Calculated properties

We ran a model fitted to full electron-phonon transport (PBEsol, on bands fitted to HSE06's) on trigonal Zn4SiO6 (P3) (carriers: electrons) and found that its optimal orientation-averaged n-type S²σ from a model fitted to full e-ph matrix elements is 2.3 μW/(cm K²).
We ran a model fitted to full electron-phonon transport (PBEsol, on bands fitted to HSE06's, with spin-orbit coupling) on SnSi (F-43m) (carriers: electrons) (remark: not converged) and found that its optimal orientation-averaged n-type S²σ from a model fitted to full e-ph matrix elements is 82 μW/(cm K²).
We ran a model fitted to full electron-phonon transport (PBEsol, on bands fitted to HSE06's) on trigonal BSe (P-3m1) (carriers: electrons) (remark: not converged) and found that its optimal orientation-averaged n-type S²σ from a model fitted to full e-ph matrix elements is 70 μW/(cm K²).
When PdO2 (Fd-3m) (carriers: electrons) is calculated with a model fitted to full electron-phonon transport (PBEsol, on bands fitted to HSE06's), the optimal orientation-averaged n-type S²σ from a model fitted to full e-ph matrix elements is 34 μW/(cm K²).
When In2S3 (R-3c) is calculated with a model fitted to full electron-phonon transport (PBEsol, on bands fitted to HSE06's), the optimal orientation-averaged n-type S²σ from a model fitted to full e-ph matrix elements is 4.4 μW/(cm K²).
When hexagonal RbRhTe2 (P6_3/mmc) is calculated with a model fitted to full electron-phonon transport (PBEsol, on bands fitted to HSE06's, with spin-orbit coupling), the optimal orientation-averaged n-type S²σ from a model fitted to full e-ph matrix elements is 72 μW/(cm K²).
When tetragonal BeGeN2 (P-4m2) (carriers: electrons) is calculated with a model fitted to full electron-phonon transport (PBEsol, on bands fitted to HSE06's, with spin-orbit coupling), the optimal orientation-averaged n-type S²σ from a model fitted to full e-ph matrix elements is 20 μW/(cm K²).
When NbFeSb half-Heusler (carriers: electrons) is calculated with a model fitted to full electron-phonon transport (PBEsol, on bands fitted to HSE06's), the optimal orientation-averaged n-type S²σ from a model fitted to full e-ph matrix elements is 42 μW/(cm K²).
We ran a model fitted to full electron-phonon transport (PBEsol, on bands fitted to HSE06's, with spin-orbit coupling) on rhombohedral As2Te2Se (R-3m) (carriers: electrons) and found that its optimal orientation-averaged n-type S²σ from a model fitted to full e-ph matrix elements is 13 μW/(cm K²).
When TlYTe2 (R-3m) (carriers: electrons) is calculated with a model fitted to full electron-phonon transport (PBEsol, on bands fitted to HSE06's), the optimal orientation-averaged n-type S²σ from a model fitted to full e-ph matrix elements is 23 μW/(cm K²).
When LiTaCoGa (F-43m) (carriers: electrons) is calculated with a model fitted to full electron-phonon transport (PBEsol, on bands fitted to HSE06's, with spin-orbit coupling), the optimal orientation-averaged n-type S²σ from a model fitted to full e-ph matrix elements is 23 μW/(cm K²).
When rhombohedral InSe (R3m) is calculated with a model fitted to full electron-phonon transport (PBEsol, on bands fitted to HSE06's, with spin-orbit coupling) (remark: not converged), the optimal orientation-averaged n-type S²σ from a model fitted to full e-ph matrix elements is 10 μW/(cm K²).
We ran a model fitted to full electron-phonon transport (PBEsol, on bands fitted to HSE06's) on CsSb3O8 (P-3m1) (carriers: electrons) and found that its optimal orientation-averaged n-type S²σ from a model fitted to full e-ph matrix elements is 1.9 μW/(cm K²).
When orthorhombic BiSbSe3 (Pnma) (carriers: electrons) is calculated with a model fitted to full electron-phonon transport (PBEsol, on bands fitted to HSE06's, with spin-orbit coupling), the optimal orientation-averaged n-type S²σ from a model fitted to full e-ph matrix elements is 8.6 μW/(cm K²).
When CaSnN2 (R-3m) (carriers: electrons) is calculated with a model fitted to full electron-phonon transport (PBEsol, on bands fitted to HSE06's), the optimal orientation-averaged n-type S²σ from a model fitted to full e-ph matrix elements is 10 μW/(cm K²).
When CaGeO3 perovskite (Pnma) (carriers: electrons) is calculated with a model fitted to full electron-phonon transport (PBEsol, on bands fitted to HSE06's), the optimal orientation-averaged n-type S²σ from a model fitted to full e-ph matrix elements is 4.4 μW/(cm K²).
When rhombohedral NaHoSe2 (R-3m) (carriers: electrons) is calculated with a model fitted to full electron-phonon transport (PBEsol, on bands fitted to HSE06's), the optimal orientation-averaged n-type S²σ from a model fitted to full e-ph matrix elements is 11 μW/(cm K²).
When trigonal CsPrMgCd2S5 (P3m1) (carriers: electrons) is calculated with a model fitted to full electron-phonon transport (PBEsol, on bands fitted to HSE06's), the optimal orientation-averaged n-type S²σ from a model fitted to full e-ph matrix elements is 2.6 μW/(cm K²).
When chalcopyrite CuBS2 (carriers: both) is calculated with a model fitted to full electron-phonon transport (PBEsol, on bands fitted to HSE06's, with spin-orbit coupling), the optimal orientation-averaged n-type S²σ from a model fitted to full e-ph matrix elements is 28 μW/(cm K²) and the maximum p-type power factor (direction-averaged, from a model fitted to full matrix elements) is 36 μW/(cm K²).
When 2H-SiC (P6_3mc) (carriers: electrons) is calculated with a model fitted to full electron-phonon transport (PBEsol, on bands fitted to HSE06's), the optimal orientation-averaged n-type S²σ from a model fitted to full e-ph matrix elements is 79 μW/(cm K²).
We ran a model fitted to full electron-phonon transport (PBEsol, on bands fitted to HSE06's) on CuZn2AlSe4 (I-42m) (carriers: electrons) and found that its optimal orientation-averaged n-type S²σ from a model fitted to full e-ph matrix elements is 6.7 μW/(cm K²).
We ran a model fitted to full electron-phonon transport (PBEsol, on bands fitted to HSE06's) on SmBiO3 (R-3) (carriers: electrons) and found that its optimal orientation-averaged n-type S²σ from a model fitted to full e-ph matrix elements is 3.2 μW/(cm K²).
When trigonal Th2CO2 (P-3m1) (carriers: both) is calculated with a model fitted to full electron-phonon transport (PBEsol, on bands fitted to HSE06's, with spin-orbit coupling), the optimal orientation-averaged n-type S²σ from a model fitted to full e-ph matrix elements is 15 μW/(cm K²) and the maximum p-type power factor (direction-averaged, from a model fitted to full matrix elements) is 12 μW/(cm K²).
We ran a model fitted to full electron-phonon transport (PBEsol, on bands fitted to HSE06's, with spin-orbit coupling) on hexagonal WMoSe4 (P-6m2) (carriers: electrons) and found that its optimal orientation-averaged n-type S²σ from a model fitted to full e-ph matrix elements is 52 μW/(cm K²).